First-principles data

- MgCd2ZnO4 in Imma, Al(Zn) center, at the defect's most favorable μ limit: r²SCAN with HSE06 band edges (remark: further charges may be stable) formation energy with Fermi level in mid gap -0.62 eV
- Y3ONS2 in C2/m, F(S) center, 4i site, fractional coordinates 0.22, 0, 0.15, growth regime where this defect forms most readily: r²SCAN with HSE06 band edges (remark: further charges may be stable) formation energy with Fermi level in mid gap 0.09 eV
- BaIn2O4 in P21/c, K on Ba's site, site 4e at 0.08 0.24 0.44, in the growth that favours it most: r²SCAN with HSE06 band edges formation energy with Fermi level in mid gap 1.21 eV
- PbZrO3 in Pbam, Pb on Zr's site, in the growth that favours it most: r²SCAN with HSE06 band edges formation energy with Fermi level in mid gap 0.65 eV
- Ba2Bi2O7 in Imma, W(Bi) center, 4b lattice site, (x, y, z) = (0, 0, 0.5), host decomposition phases as chemical reservoirs: r²SCAN with HSE06 band edges (remark: further charges may be stable) formation energy with Fermi level in mid gap -0.19 eV
- Sb2(SO4)3 in P21/c, Co(Sb) center, 4e site, x = 0.35, y = 0.06, z = 0.78, in the growth limit that most favours the defect: r²SCAN with HSE06 band edges (remark: further charges may be stable) formation energy with Fermi level in mid gap -0.06 eV
- anatase TiO2 in I41/amd, W on Ti's site, in the growth that favours it most: r²SCAN with HSE06 band edges (remark: further charges may be stable) formation energy with Fermi level in mid gap -2.78 eV
- double perovskite Ba2InSbO6, Mg(In) center, at the defect's most favorable μ limit: r²SCAN with HSE06 band edges formation energy with Fermi level in mid gap 0.50 eV
- cubic perovskite SrSiO3, Eu(Sr) center, at the defect's most favorable μ limit: r²SCAN with HSE06 band edges formation energy with Fermi level in mid gap -0.59 eV
- LN-type ZnSnO3, Cl(O) center, at the defect's most favorable μ limit: r²SCAN with HSE06 band edges (remark: further charges may be stable) formation energy with Fermi level in mid gap 0.82 eV
- Sr6SnO8 in Fm-3m, Sn(i) center, at the defect's most favorable μ limit: r²SCAN with HSE06 band edges (remark: further charges may be stable) formation energy with Fermi level in mid gap -0.95 eV
- KNb3O8 in Cmcm, Cl on O's site, site 8f at 0 0.43 0.56, in the growth that favours it most: r²SCAN with HSE06 band edges (remark: further charges may be stable) formation energy with Fermi level in mid gap -0.34 eV
- Y4N2S3 in Pnnm, S(N) center, at the defect's most favorable μ limit: r²SCAN with HSE06 band edges (remark: further charges may be stable) formation energy with Fermi level in mid gap -0.05 eV
- ZrO2 in P42/nmc, v(Zr) center, at the defect's most favorable μ limit: r²SCAN with HSE06 band edges formation energy with Fermi level in mid gap 2.24 eV
- monoclinic WO3 in P21/c, Cl(O) center, 4e site, x = 0.22, y = 0.04, z = 0.51, in the growth limit that most favours the defect: r²SCAN with HSE06 band edges (remark: further charges may be stable) formation energy with Fermi level in mid gap -0.20 eV
- Ba3ZnON2 in P4/mmm, La(Ba) center, 2h position, fractional coordinates 0.5, 0.5, 0.28, optimal growth conditions for forming this defect: r²SCAN with HSE06 band edges (remark: further charges may be stable) formation energy with Fermi level in mid gap -0.16 eV
- scheelite-type ZrSiO4, Mn(Zr) center, at the defect's most favorable μ limit: r²SCAN with HSE06 band edges formation energy with Fermi level in mid gap 1.46 eV
- Li2CaGeO4 in I-42m, Al(Ge) center, at the defect's most favorable μ limit: r²SCAN with HSE06 band edges formation energy with Fermi level in mid gap 0.22 eV
- Ba2HfO4 in I4/mmm, Cl(O) center, 4e site, x = 0, y = 0, z = 0.16, in the growth limit that most favours the defect: r²SCAN with HSE06 band edges (remark: further charges may be stable) formation energy with Fermi level in mid gap 0.05 eV
- CsSbF6 in R-3, Si on Sb's site, in the growth that favours it most: r²SCAN with HSE06 band edges formation energy with Fermi level in mid gap 0.08 eV
- ilmenite-type ZnTiO3 in R-3, Zn(i) center, at the defect's most favorable μ limit: r²SCAN with HSE06 band edges (remark: further charges may be stable) formation energy with Fermi level in mid gap 0.03 eV
- WOBr4 in I4, Nb on W's site, in equilibrium with the phases into which the crystal would decompose: r²SCAN+rVV10 with HSE06 band edges (remark: further charges may be stable) formation energy with Fermi level in mid gap 1.04 eV
- YCuW2O8 in P-1, Mg(Y) center, at the defect's most favorable μ limit: r²SCAN with HSE06 band edges (remark: further charges may be stable) formation energy with Fermi level in mid gap -0.02 eV
- YWN3 in C2/c, Nb(W) center, at the defect's most favorable μ limit: r²SCAN with HSE06 band edges formation energy with Fermi level in mid gap 1.32 eV